First-principles data

When Co substituting for Pd in a sheet of FePd2O6 (1 in 8) is calculated with LDA (remark: doubtful: it includes the strain energy of another functional's geometry), the energy of substitution is -2.6 eV.
When FeAg5PdCu2 (Fmm2) is calculated with PBEsol, the atomic volume is 15 Å³/atom.
When Ta substituting for Y in YRuSn3 (I4mm) (1 in 5) is calculated with r2SCAN, the energy of substitution is 4.5 eV.
We ran PBEsol on a neutral potassium monovacancy (V_K) in KInO₂ (R3̄m, rhombohedral) (supercell of 28 atoms) and found that its total spin moment per cell is 1 Bohr magnetons and its maximum site-projected spin moment is 0.095 Bohr magnetons.